Simulation summary

- first transition state in the aqueous cleavage of the Ti-N bond of TiF3-NHTi(OH)3 (a cluster model of the oxidised surface of a nitride of Ti) by H2O2 (keeping its O-O bond), 3 further explicit waters, etchant at 1 mol/L, a path on which the metal first binds the new group; at this point: Ti-O forms: ωB97M-V/SMD//B3LYP-D4 Wiberg bond index of the Ti–N bond to the leaving group 0.44, net atomic charge of the titanium centre from intrinsic atomic orbitals 1.63 e, net atomic charge of the leaving N from IAO population analysis -0.94 e, Wiberg index for the partially formed Ti-O bond 0.04
- the first intermediate in the aqueous cleavage of the Ti-N bond of Ti(OH)3-NH2 (a cluster model of the oxidised surface of a nitride of Ti) by HF2⁻, 3 further explicit waters, etchant at 1 mol/L, a path on which the metal first binds the new group; at this point: with the bond whole and a new group other than water on the metal: ωB97M-V/SMD//B3LYP-D4 Wiberg bond index of the Ti–N bond to the leaving group 0.33, Ti-F WBO (newly formed bond) 0.63